Simulation summary

| crystal | symmetry | case | functional | ionisation energy [eV] |
|---|---|---|---|---|
| rhombohedral CaHgBr2 | R-3m, rhombohedral | (11-20) surface plane, thickness t = 8.3 Å | HISS | 5.67 |